DFT results

When ScNi<sub>3</sub>Ge<sub>2</sub> in P6/mmm, #191 is calculated with r2SCAN, the unscreened intraband plasma energy is 4.50 eV, the smallest eigenvalue of the unscreened plasma frequency tensor is 3.29 eV, the ħω of the lowest plasmon is 17.85 eV, the solar absorptivity of the opaque material is 46 %, the daylight transmittance of a 10 nm film is 28 % and the hyperbolic window width is 0.00 eV.

We ran r2SCAN on Zr<sub>2</sub>Rh<sub>3</sub>Zn<sub>2</sub> in C2/m, #12 and found that its unscreened intraband plasma energy is 3.81 eV, its smallest eigenvalue of the unscreened plasma frequency tensor is 3.73 eV, its ħω of the lowest plasmon is 13.19 eV, its solar absorptivity of the opaque material is 47 %, its daylight transmittance of a 10 nm film is 27 % and its hyperbolic window width is 0.00 eV.